DFT results

We ran Meep, on r2SCAN on Ba2IrO4 [I4/mmm] and found that its contrast of the mask's dense lines is 99.9 % and its mask's difference in best focus between two pitches is 10.2 nm.

When FeCo3Al2 [P-3m1] is calculated with Meep, on r2SCAN, the contrast of the mask's dense lines is 97.1 % and the mask's difference in best focus between two pitches is 5.8 nm.

When Al2Fe8Si [#166] is calculated with Meep, on r2SCAN, the contrast of the mask's dense lines is 96.8 % and the mask's difference in best focus between two pitches is 5.7 nm.

We ran Meep, on r2SCAN+rVV10 on Ir4MgBa2Ge4 [#63] and found that its contrast of the mask's dense lines is 96.8 % and its mask's difference in best focus between two pitches is 6.0 nm.

When Zr3O [#167] is calculated with Meep, on r2SCAN, the contrast of the mask's dense lines is 93.0 % and the mask's difference in best focus between two pitches is 10.9 nm.

We ran Meep, on r2SCAN on Ag4ZnIn [C2/m] and found that its contrast of the mask's dense lines is 95.6 % and its mask's difference in best focus between two pitches is 14.4 nm.

We ran Meep, on r2SCAN+rVV10 on MgRhBi [Pnma] and found that its contrast of the mask's dense lines is 93.7 % and its mask's difference in best focus between two pitches is 7.9 nm.

When double perovskite OsFeCa2O6 [#14] is calculated with Meep, on r2SCAN with the gap of HSE06, the contrast of the mask's dense lines is 100 % and the mask's difference in best focus between two pitches is 6.8 nm.

We ran Meep, on r2SCAN on Zr8Mg [#12] and found that its contrast of the mask's dense lines is 93.0 % and its mask's difference in best focus between two pitches is 15.3 nm.

When RuMn3La4Si4 [#115] is calculated with Meep, on r2SCAN+rVV10, the contrast of the mask's dense lines is 94.3 % and the mask's difference in best focus between two pitches is 8.5 nm.

When Cu2IrHf3 [#164] is calculated with Meep, on r2SCAN, the contrast of the mask's dense lines is 93.8 % and the mask's difference in best focus between two pitches is 6.5 nm.

When HfYN2 [#166] is calculated with Meep, on r2SCAN, the contrast of the mask's dense lines is 99.9 % and the mask's difference in best focus between two pitches is 13.3 nm.

We ran Meep, on r2SCAN on Pt7HoSb2 [#139] and found that its contrast of the mask's dense lines is 95.9 % and its mask's difference in best focus between two pitches is 7.0 nm.

We ran Meep, on r2SCAN on IrMn2 [#65] and found that its contrast of the mask's dense lines is 92.9 % and its mask's difference in best focus between two pitches is 12.8 nm.

We ran Meep, on r2SCAN on MnFe5Al6 [P4/mmm] and found that its contrast of the mask's dense lines is 92.6 % and its mask's difference in best focus between two pitches is 8.2 nm.

We ran Meep, on r2SCAN on Sr2ScCrAsO3 [P4/nmm] and found that its contrast of the mask's dense lines is 99.8 % and its mask's difference in best focus between two pitches is 8.6 nm.

We ran Meep, on r2SCAN on IrUGe [#62] and found that its contrast of the mask's dense lines is 95.3 % and its mask's difference in best focus between two pitches is 6.4 nm.

We ran Meep, on r2SCAN+rVV10 on antiperovskite SnBa3O [#221] and found that its contrast of the mask's dense lines is 95.9 % and its mask's difference in best focus between two pitches is 16.0 nm.

When Ga3RhY4 [#25] is calculated with Meep, on r2SCAN, the contrast of the mask's dense lines is 93.3 % and the mask's difference in best focus between two pitches is 9.1 nm.

We ran Meep, on r2SCAN on Tl3Sr7N2 [#65] and found that its contrast of the mask's dense lines is 95.8 % and its mask's difference in best focus between two pitches is 13.8 nm.

We ran Meep, on r2SCAN on W13Ti3 [#38] and found that its contrast of the mask's dense lines is 89.8 % and its mask's difference in best focus between two pitches is 11.7 nm.

We ran Meep, on r2SCAN on CsCl-type PtSc and found that its contrast of the mask's dense lines is 92.1 % and its mask's difference in best focus between two pitches is 9.1 nm.

When RuO2 [P42/mnm] is calculated with Meep, on r2SCAN, the contrast of the mask's dense lines is 99.8 % and the mask's difference in best focus between two pitches is 8.0 nm.

When In4Hg2Rb [#65] is calculated with Meep, on r2SCAN+rVV10, the contrast of the mask's dense lines is 96.9 % and the mask's difference in best focus between two pitches is 22.7 nm.